First-principles data

crystal & system & functional & remark & ΔV_vac relative to the unmodified surface, referenced to the bulk-like potential in the slab interior [eV] \\
\hline
(-111) surface of monoclinic HfO₂, bare at first, after ligand exchange of 3.1 O per nm² at a ratio of 2 F per O & 1.31 nm^2 surface supercell & RPBE//r2SCAN+rVV10 & - & 0.55 \\
Cl-terminated Si(111) (one Cl per top Si atom) with 2.6 Cl per nm² replaced by F & 1.15 nm^2 surface supercell & r2SCAN+rVV10 & this method missed its lab check on level shifts & 0.21 \\
initially bare rutile SnO2(110), after replacing 1.6 O per nm² by 2 Cl each & 1.29 nm² cell & HSE06//r2SCAN+rVV10 & sensitive to the slab's thickness & 0.27 \\
SiO₂ (amorphous, OH-terminated, rearranged) with F substituted for OH at an areal density of 4.1 nm⁻² & 1.45 nm^2 surface supercell & HSE06//r2SCAN+rVV10 & a rebuilt layer, which a real surface needn't reach; one patch of a glass that a learned potential made & 0.96 \\
initially bare rutile TiO2(110), after replacing 5.2 O per nm² by 2 Br each & 1.15 nm² cell & rev-vdW-DF2//r2SCAN+rVV10 & a rebuilt layer, which a real surface needn't reach; sensitive to the slab's thickness & 0.72 \\
reconstruction of the F-bearing fluorinated (10-10) face of hexagonal wurtzite ZnO, with 3.0 O removed per nm² and 2 F put in place of each & 1.34 nm^2 surface supercell & r2SCAN+rVV10 & a rebuilt layer, which a real surface needn't reach & 0.12 \\
N-adsorbed Ge(100) (θ = 6.3 N/nm², clean starting surface: p(2×2), buckled dimers) & 1.28 nm^2 surface supercell & HSE06//r2SCAN+rVV10 & a rebuilt layer, which a real surface needn't reach; r2SCAN+rVV10 missed its lab check on level shifts & -0.09 \\
β-Si₃N₄(10-10) after N → 3 Cl substitution at 2.3 sites/nm² on the clean surface & 1.32 nm^2 surface supercell & HSE06//r2SCAN+rVV10 & a rebuilt layer, which a real surface needn't reach & 0.15 \\
monolayer MoS2, after adsorbing 0.7 O per nm² & 1.40 nm² cell & RPBE//r2SCAN+rVV10 & - & 0.27 \\
rearranged form of fluorinated β-Ga2O3(010), with terminal F and bridging F, after replacing 1.5 O per nm² by 2 F each & 1.37 nm^2 surface supercell & HSE06//r2SCAN+rVV10 & - & -0.26 \\
surface-hydroxylated bixbyite In₂O₃(111) (3.4 × 10¹⁴ bridging OH/cm²) after HCl uptake of 3.4 × 10¹⁴ cm⁻² & 1.78 nm^2 surface supercell & r2SCAN+rVV10 & a rebuilt layer, which a real surface needn't reach & 1.56 \\
AlN(10-10), with one NH2 on each top Al and one H on each top N, after adsorbing 1.1 HCl per nm² & 0.93 nm^2 surface supercell & r2SCAN+rVV10 & - & 0.44 \\
originally bare (0001) face of alpha-Al₂O₃ after uptake of 7.3 HF molecules per square nanometer & 1.37 nm^2 surface supercell & rev-vdW-DF2//r2SCAN+rVV10 & a rebuilt layer, which a real surface needn't reach & 1.38 \\
surface-hydroxylated (111)-oriented MgO with 13.1 OH/nm² in bridging positions, modified by adsorption of 8.7 HF/nm² & 0.92 nm^2 surface supercell & rev-vdW-DF2//r2SCAN+rVV10 & a rebuilt layer, which a real surface needn't reach & 3.21 \\
Si0.5Ge0.5(100)-(2×1), with one H on each dimer atom, after adsorbing 4.9 HCl per nm² & 1.23 nm² cell & rev-vdW-DF2//r2SCAN+rVV10 & a rebuilt layer, which a real surface needn't reach; one random arrangement of the alloy; r2SCAN+rVV10 missed its lab check on level shifts & 0.56 \\
hydroxylated monoclinic ZrO₂(-111) with 4.5 μ-OH per nm², after adsorbing 1.5 HF/nm² & 1.33 nm^2 surface supercell & r2SCAN+rVV10 & a rebuilt layer, which a real surface needn't reach & 0.09 \\